We ran hybrid DFT (HSE06) on the (010) surface of K2AgAuS2 (C2/m) (9.5 Å film) and found that its mean distance to the closest neighbouring atom is 2.632 Å, its height difference between the highest and lowest nuclei in the film is 6.704 Å and its smallest interatomic separation is 2.321 Å.

When a (11-20)-oriented surface of rhombohedral cadmium mercury oxide Cd2HgO3 (R-3m, rhombohedral) (5.1 Å slab) is calculated with hybrid DFT (HSE06), the mean distance to the closest neighbouring atom is 2.065 Å, the height difference between the highest and lowest nuclei in the film is 3.678 Å and the smallest interatomic separation is 1.947 Å.

When a two-dimensional structure of monoclinic molybdenum vanadium sulfide MoVS4 (Cm, monoclinic) (1-layer) is calculated with r²SCAN+D3(BJ), the mean distance to the closest neighbouring atom is 2.358 Å, the out-of-plane distance between the outermost atoms is 3.027 Å, the a-axis lattice constant is 3.172 Å and the b-axis length is 5.515 Å.

When a (110)-oriented surface of tetragonal Hf4MoPd3 intermetallic (P4/mmm, tetragonal) (9.2 Å slab) is calculated with DFT (r2SCAN), the mean distance to the closest neighbouring atom is 2.724 Å, the height difference between the highest and lowest nuclei in the film is 7.167 Å and the smallest interatomic separation is 2.645 Å.

We ran DFT-PBEsol on a (11-20)-oriented surface of trigonal ordered Hf0.25Zr0.75Sb0.5P0.5 (P3m1, trigonal) (3.8 Å slab) and found that its mean distance to the closest neighbouring atom is 2.588 Å, its height difference between the highest and lowest nuclei in the film is 3.280 Å and its smallest interatomic separation is 2.491 Å.

When a (110)-oriented surface of double perovskite Ba2YMoO6 (8.8 Å slab) is calculated with DFT (r2SCAN), the mean distance to the closest neighbouring atom is 2.137 Å, the height difference between the highest and lowest nuclei in the film is 8.366 Å and the smallest interatomic separation is 1.780 Å.

We ran DFT (r2SCAN) on the (0001) surface of Cu3Ge (P63/mmc) (12.5 Å film) and found that its mean distance to the closest neighbouring atom is 2.558 Å, its height difference between the highest and lowest nuclei in the film is 10.67 Å and its smallest interatomic separation is 2.536 Å.

We ran DFT (r2SCAN) on the (010) surface of LaRuSi2 (P21/m) (10.2 Å film) and found that its mean distance to the closest neighbouring atom is 2.556 Å, its height difference between the highest and lowest nuclei in the film is 8.316 Å and its smallest interatomic separation is 2.321 Å.

When a two-dimensional structure of monoclinic ordered MoSe1.6Te0.4 (Cm, monoclinic) (2 ML) is calculated with r²SCAN+D3(BJ), the mean distance to the closest neighbouring atom is 2.547 Å, the out-of-plane distance between the outermost atoms is 10.55 Å and the average spacing between neighboring layers is 6.684 Å.

When the (100) surface of MgPbSe2 (C2/m) (16.2 Å film) is calculated with hybrid DFT (HSE06), the mean distance to the closest neighbouring atom is 2.676 Å, the height difference between the highest and lowest nuclei in the film is 14.77 Å and the smallest interatomic separation is 2.525 Å.

We ran hybrid DFT (HSE06) on the (010) surface of Ag2GeSTe2 (Cmc21) (10.9 Å film) and found that its mean distance to the closest neighbouring atom is 2.464 Å, its height difference between the highest and lowest nuclei in the film is 8.945 Å and its smallest interatomic separation is 2.116 Å.

We ran DFT-PBEsol on a (010)-oriented surface of monoclinic lanthanum antimonide LaSb2 (P2_1/c, monoclinic) (10.9 Å slab) and found that its mean distance to the closest neighbouring atom is 2.965 Å, its height difference between the highest and lowest nuclei in the film is 8.877 Å and its smallest interatomic separation is 2.791 Å.

When a (110)-oriented surface of orthorhombic Y2Ni3 intermetallic (Cmce, orthorhombic) (8.8 Å slab) is calculated with DFT (r2SCAN), the mean distance to the closest neighbouring atom is 2.482 Å, the height difference between the highest and lowest nuclei in the film is 8.064 Å and the smallest interatomic separation is 2.306 Å.

When a (110)-oriented surface of orthorhombic Ag2In3Bi intermetallic (Fmm2, orthorhombic) (9.9 Å slab) is calculated with DFT (r2SCAN), the mean distance to the closest neighbouring atom is 2.850 Å, the height difference between the highest and lowest nuclei in the film is 8.215 Å and the smallest interatomic separation is 2.721 Å.

When a (010) film of TlF (about 9 Å thick, with K for the outermost Tl) is calculated with DFT-PBEsol, the mean distance to the closest neighbouring atom is 2.472 Å, the out-of-plane distance between the outermost atoms is 6.689 Å and the distance from a substituted site to the nearest host atom in the film is 2.462 Å.

When the (110) surface of BaScAuTe3 (P21/m) (11.5 Å film) is calculated with hybrid DFT (HSE06), the mean distance to the closest neighbouring atom is 2.894 Å, the height difference between the highest and lowest nuclei in the film is 10.93 Å and the smallest interatomic separation is 2.700 Å.

We ran DFT (r2SCAN) on a (10-10)-oriented surface of hexagonal TiNi2 intermetallic (P6_3/mmc, hexagonal) (8.1 Å slab) and found that its mean distance to the closest neighbouring atom is 2.409 Å, its height difference between the highest and lowest nuclei in the film is 6.943 Å and its smallest interatomic separation is 2.218 Å.

When a (110)-oriented surface of orthorhombic cesium iron selenide CsFe2Se3 (Cmcm, orthorhombic) (7.4 Å slab) is calculated with DFT-PBEsol, the mean distance to the closest neighbouring atom is 2.453 Å, the height difference between the highest and lowest nuclei in the film is 5.531 Å and the smallest interatomic separation is 2.229 Å.

We ran hybrid DFT (HSE06) on the (010) surface of imiterite (Ag2HgS2) (P21/c) (15.7 Å film) and found that its mean distance to the closest neighbouring atom is 2.442 Å, its height difference between the highest and lowest nuclei in the film is 14.29 Å and its smallest interatomic separation is 2.379 Å.

When a (111)-oriented surface of cubic Ni6BSn2 (Fm-3m, cubic) (8.7 Å slab) is calculated with DFT (r2SCAN), the mean distance to the closest neighbouring atom is 2.086 Å, the height difference between the highest and lowest nuclei in the film is 7.022 Å and the smallest interatomic separation is 1.902 Å.

When a (100)-oriented surface of orthorhombic strontium silver germanide SrAg4Ge2 (Cmmm, orthorhombic) (11.0 Å slab) is calculated with DFT (r2SCAN), the mean distance to the closest neighbouring atom is 2.678 Å, the height difference between the highest and lowest nuclei in the film is 9.205 Å and the smallest interatomic separation is 2.397 Å.

When the (100) surface of Ca2Pd3Sb2 (C2/m) (5.0 Å film) is calculated with DFT (r2SCAN), the mean distance to the closest neighbouring atom is 2.806 Å, the height difference between the highest and lowest nuclei in the film is 3.191 Å and the smallest interatomic separation is 2.670 Å.

We ran DFT (r2SCAN) on a (100)-oriented surface of triclinic Ag4Al5 intermetallic (P-1, triclinic) (12.1 Å slab) and found that its mean distance to the closest neighbouring atom is 2.718 Å, its height difference between the highest and lowest nuclei in the film is 11.21 Å and its smallest interatomic separation is 2.677 Å.

When a two-dimensional structure of monoclinic MoReS3Te (Pm, monoclinic) (5 ML) is calculated with r²SCAN+D3(BJ), the mean distance to the closest neighbouring atom is 2.442 Å, the out-of-plane distance between the outermost atoms is 29.60 Å and the average spacing between neighboring layers is 6.503 Å.

We ran DFT (r2SCAN) on a (101)-oriented surface of tetragonal Zn2In3 intermetallic (P4/mbm, tetragonal) (12.6 Å slab) and found that its mean distance to the closest neighbouring atom is 2.718 Å, its height difference between the highest and lowest nuclei in the film is 12.09 Å and its smallest interatomic separation is 2.550 Å.

When a (101)-oriented surface of tetragonal Ag2CdI4 (I-42m, tetragonal) (5.7 Å slab) is calculated with hybrid DFT (HSE06), the mean distance to the closest neighbouring atom is 2.750 Å, the height difference between the highest and lowest nuclei in the film is 4.476 Å and the smallest interatomic separation is 2.742 Å.

We ran DFT-PBEsol on a (100)-oriented surface of tetragonal YCo2Ga2 intermetallic (P4/nmm, tetragonal) (8.1 Å slab) and found that its mean distance to the closest neighbouring atom is 2.407 Å, its height difference between the highest and lowest nuclei in the film is 7.287 Å and its smallest interatomic separation is 2.272 Å.

When a (100)-oriented surface of monoclinic yttrium scandium aluminum nitride Y2Sc2AlN5 (C2/m, monoclinic) (4.7 Å slab) is calculated with DFT (r2SCAN), the mean distance to the closest neighbouring atom is 2.034 Å, the height difference between the highest and lowest nuclei in the film is 3.354 Å and the smallest interatomic separation is 1.873 Å.

When the (010) surface of MgPb3S3Se (Cm) (8.2 Å film) is calculated with hybrid DFT (HSE06), the mean distance to the closest neighbouring atom is 2.611 Å, the height difference between the highest and lowest nuclei in the film is 7.063 Å and the smallest interatomic separation is 2.473 Å.

We ran hybrid DFT (HSE06) on PtF4 (I41md) (remark: doubtful: two programs disagree under PBEsol) and found that its mean distance to the closest neighbouring atom is 1.906 Å and its a-axis lattice constant is 6.693 Å.

We ran DFT (r2SCAN) on a (100)-oriented surface of tetragonal ordered Hf0.5Ti0.5TaGe (I4mm, tetragonal) (3.8 Å slab) and found that its mean distance to the closest neighbouring atom is 2.632 Å, its height difference between the highest and lowest nuclei in the film is 2.082 Å and its smallest interatomic separation is 2.504 Å.

We ran hybrid DFT (HSE06) on the (100) surface of MgHgZnS3 (Imm2) (7.9 Å film) and found that its mean distance to the closest neighbouring atom is 2.373 Å, its height difference between the highest and lowest nuclei in the film is 6.489 Å and its smallest interatomic separation is 2.295 Å.